Calculations on the (110) facet of Br₄HgPb₂ in C2/m (slab thickness = 4.2 Å) with hybrid DFT (HSE06) yield a theoretical bandgap of 3.1 eV.
Calculations on a (101̄0)-oriented film of In₂MgSc₃ (~9 Å thick ({211} of the parent cubic lattice), outermost In replaced by Ga) with DFT (PBEsol) yield an avg. NN distance rNN of 2.926 Å, a vertical distance between the top and bottom atoms of 7.134 Å and a substituent–host NN distance in the slab of 2.782 Å.